{"formula": "NbMnB", "sg": "#189", "xc": "r2SCAN meta-GGA", "wavelength of the reflectance dip [nm]": 520, "reflectance at the dip [%]": 53}
{"formula": "Sc₂TiNbN₄", "sg": "#10", "xc": "r2SCAN meta-GGA", "wavelength of the reflectance dip [nm]": 400, "reflectance at the dip [%]": 16}
{"formula": "Ca₂Ag₃Al₅", "sg": "#72", "xc": "r2SCAN meta-GGA", "wavelength of the reflectance dip [nm]": 460, "reflectance at the dip [%]": 46}
{"formula": "BaRh₂GeP", "sg": "#107", "xc": "r2SCAN meta-GGA", "wavelength of the reflectance dip [nm]": 400, "reflectance at the dip [%]": 35}
{"formula": "cubic Laves phase HfNi₂", "xc": "r2SCAN meta-GGA", "wavelength of the reflectance dip [nm]": 430, "reflectance at the dip [%]": 51}
{"formula": "ordered Cu₄Se₁.₅S₁.₅", "sg": "#166", "xc": "r2SCAN meta-GGA", "wavelength of the reflectance dip [nm]": 630, "reflectance at the dip [%]": 6}
{"formula": "Y₃RuZn", "sg": "#69", "xc": "r2SCAN meta-GGA", "wavelength of the reflectance dip [nm]": 410, "reflectance at the dip [%]": 49}
{"formula": "Ag₂F₃", "sg": "#167", "xc": "r2SCAN meta-GGA", "wavelength of the reflectance dip [nm]": 480, "reflectance at the dip [%]": 1}
{"formula": "NiPS", "sg": "#31", "xc": "r2SCAN meta-GGA", "wavelength of the reflectance dip [nm]": 640, "reflectance at the dip [%]": 36}
{"formula": "Sc₅Rh₆Au", "sg": "#71", "xc": "r2SCAN meta-GGA", "wavelength of the reflectance dip [nm]": 410, "reflectance at the dip [%]": 39}
{"formula": "LiMgPtAl", "sg": "#216", "xc": "r2SCAN meta-GGA", "wavelength of the reflectance dip [nm]": 400, "reflectance at the dip [%]": 15}
{"formula": "ordered MgRuSn₀.₅Ge₀.₅", "sg": "#99", "xc": "r2SCAN meta-GGA", "wavelength of the reflectance dip [nm]": 440, "reflectance at the dip [%]": 39}